At the RPBE ΔSCF on r²SCAN+rVV10 geometries level, a surface Co atom (bonded to 7 Si, and to C of the adsorbate; 0.3 Å below the adsorbate-free surface's top heavy atom) beside intact adsorbed W(CO)6 on Si-terminated bare CoSi2(111) surface (outermost trilayer Si-Co-Si) (coverage 0.91 per nm²) (remark: its lab check passed, but had no case like this; partly dissociated, with a bond stretched by over 18%; its calibration, in a metal, may not carry over; at best metastable, as a reacted form is lower) shows a Co 2p3/2 BE (vs. E_F, one-point calibration to experiment) of 779.10 eV.
According to PBEsol ΔSCF on r²SCAN+rVV10 geometries, a surface Co atom (bonded to 9 Co, and to Mo of the adsorbate; level with the adsorbate-free surface's top heavy atom) beside reacted MoO2Cl2 (split into ClMoO2 (on Co) and Cl (on Co)) on pristine Co(0001) (coverage 1.19 per nm²) (remark: its lab check passed, but had no case like this; its calibration, in a metal, may not carry over; other products may be lower; about the mean of a spin-split line) has a Co 2p3/2 BE (vs. E_F, one-point calibration to experiment) of 778.44 eV.